Computed values

HSE06 hybrid DFT gives a Ga dangling bond (backed by three As) with added F near the interface of Al2O3 on In0.5Ga0.5As(110) (0.8 Å into In0.5Ga0.5As from interface 2, the lower-side (110) In0.5Ga0.5As–Al2O3 interface) (remark: one site in one model; the site was built around H, so may be tight; a lower structure may be missing; a nearby site is lower; a lower state of another sort isn't counted; not checked against measurements) a binding energy (positive if bound) relative to interstitial F 8.0 Å into the In0.5Ga0.5As (Fermi level at the VBM of In0.5Ga0.5As) of 1.43 eV, a binding energy (positive if bound) relative to interstitial F 8.0 Å into the In0.5Ga0.5As (Fermi level at mid-gap of In0.5Ga0.5As) of 1.43 eV and a binding energy (positive if bound) relative to interstitial F 8.0 Å into the In0.5Ga0.5As (Fermi level at the CBM of In0.5Ga0.5As) of 1.43 eV.